According to PBEsol ΔSCF on r2SCAN geometries, the (H_i + V_O) complex in sinoite (disilicon dinitride oxide) (charge -1, atom: Si with 1 H at 1.55 Å, 3 N at 1.79 to 2.02 Å and 1 Si at 2.45 Å, 1.2 Å from the defect) (remark: such values missed their lab check; the frozen core may make Si's shifts 10 to 20% too large) has a Si 2p core-level shift relative to the perfect crystal of -1.82 eV.
According to r2SCAN+rVV10, the reaction Si-O + NH3 → Si-NH2 + H-O of one molecule with one Si-O bond in porous low-k organosilicate glass (SiCOH) with two methyl groups per three Si atoms (simulated as Si27C18O45H54) (at one 1.64 Å bond picked for a low transition state, with the attacked Si bonded to 3 O and 1 C, and the leaving O to 2 Si at an angle of 128° to the bond) (remark: this method missed its lab check on reaction energies; the glass is a bond-switching model) has an overall reaction energy from the free gas molecule and guest-free glass to the product (negative if downhill) of 0.13 eV.
According to r2SCAN+rVV10, the reaction [C6H4N3]H* + Hf(NMe2)4 → [C6H4N3]Hf(NMe2)3* + HNMe2 (Hf(NMe2)4 = tetrakis(dimethylamido)hafnium) at a full inhibitor layer of benzotriazole (bound by benzotriazole → C6H5N3*; 2.0 per nm²) on clean W(110) (1.48 nm² cell) has a d_short(H-N) of the reacting pairs at the TS of 1.22 Å, a longer reacting H–N bond distance at the saddle point of 1.39 Å, a d_short(Hf-N) of the reacting pairs at the TS of 2.14 Å and a longer reacting Hf–N bond distance at the saddle point of 3.72 Å.
According to r2SCAN meta-GGA, a Ni_i center in zinc-blende GeSi has a Bader charge of the Ni atom in charge state 0 of -0.19 e.
According to r2SCAN+rVV10//rev-vdW-DF2, surface-bound CHCHCH on silicon-terminated NiSi2(111) (remark: the same calculation in rev-vdW-DF2 missed its lab check) has a formation energy relative to CH4(g) and H2(g) of 3.60 eV.
At the ωB97M-V/SMD//B3LYP-D4 level, the aqueous cleavage of the Si-N bond of Si(OH)2-NH in the ring Si(OH)2NH(SiH2NH) (a cluster model of silicon nitride) by water (helped by H3PO4) (3 further explicit waters, etchant at 1 mol/L, associative path) (remark: this method missed its lab check; ωB97M-V's Si-N barriers are far below those from measured etch rates) shows a gas-phase electronic contribution to ΔG‡ at 25 °C of -70.2 kJ mol⁻¹, a ΔΔG‡_solv (continuum model, 25 °C) of 21.1 kJ mol⁻¹, a ZPE part of the Gibbs barrier (25 °C) of 10.7 kJ mol⁻¹, a thermal correction to ΔH‡ at 25 °C (ZPE not included) of -0.8 kJ mol⁻¹ and an entropy correction (-TΔS) to the Gibbs activation energy at 25 °C of 54.7 kJ mol⁻¹.
According to optB88-vdW//rev-vdW-DF2, BH2OC(CF3)(CHC(CF3)(O))* → hfac* + BH2* on Rh(111) (hfac: hexafluoroacetylacetonate) (remark: not checked against measurements; a bond is so stretched that an adsorbate may be little more than its pieces) has a reaction energy with each species adsorbed separately of 0.16 eV.
According to HSE06 on r2SCAN geometries, a Zn atom (bonded to 4 O; 2.88 Å from the defect) at interstitial H (charge -1; as a hydroxyl; nearest metals Ga at 2.4 Å, Zn at 2.5 Å, Zn at 2.5 Å, Zn at 2.9 Å and Ga at 3.1 Å) in a-InGaZnO4 at a low density of 5.53 g/cm³ (remark: such values missed their lab check; a learned potential made the glass; it may ionize in a larger cell; metals trap two of the electrons, and in HSE06 such forms are almost never as stable as charge +1; includes a lasting rearrangement of the glass) has a ⁶⁷Zn quadrupolar coupling constant C_Q of 25.2 MHz.
At the transition-state theory on HSE06-D3(BJ)//r2SCAN+rVV10 level, the reaction O-H* + TiCl4 → O-TiCl3* + HCl at a full inhibitor layer of bis(dimethylamino)dimethylsilane (bound by SiMe2(NMe2)2 + H* → SiC4H12N* + C2H7N; 2.1 per nm²) on amorphous SiO2 with 4.1 OH per 100 Å² of surface (1.45 nm² cell, gas at 10 Pa) (remark: not checked against measurements; one patch of a glass that a learned potential made; the slab has a lower form; with estimated vibrations) shows an Arrhenius activation energy for reaction from the adsorbed state (250 °C) of 0.62 eV, a base-10 logarithm of the unimolecular rate constant from the adsorbed state in s⁻¹ at 250 °C of 7.1, a log10(k_−1/s⁻¹) for the reverse step at 250 °C of 10.5 and a log10 of the reactive sticking coefficient at 250 °C of -4.3.
According to HSE06 hybrid DFT, a Sc_Si center in c-elemental silicon (charge 0, spin 1/2, about Cs symmetry, nucleus: Sc with 4 Si at 2.61 to 2.67 Å, part of the defect, 2.67 Å from the atom with the most spin) (remark: transition-metal guests' couplings missed their lab check; sensitive to the k-mesh; rough, as it's sensitive to the k-mesh) has an isotropic ⁴⁵Sc hyperfine coupling constant A_iso of 36.7 MHz and an anisotropic hyperfine constant b of ⁴⁵Sc (A∥ = a + 2b) of 24.4 MHz.
According to rev-vdW-DF2, Ti(C2H4)Cl3 adsorbed on Al-terminated Al3Ti(110) has a net Bader charge of the adsorbate of -2.34 e, a work function change upon adsorption at one adsorbate per 1.4 nm² of 0.17 eV and a top harmonic vibrational frequency of the adsorbed species of 2989 cm-1.
According to ωB97M-V/C-PCM//B3LYP-D4, the aqueous cleavage of the Si-O bond of SiH-O at a corner of the cage Si4O6, whose other corners bear H (a cluster model of hydrogen silsesquioxane) by OH⁻ (3 further explicit waters, etchant at 1 mol/L, associative path) (remark: this method missed its lab check; rough, as its top isn't a saddle) has a Gibbs free energy barrier at 25 °C (largest rise from the reactants or any preceding minimum) of 48.6 kJ mol⁻¹ and a log10 of the Eyring rate constant per bond (s⁻¹) at 25 °C and 1 M etchant of 4.3.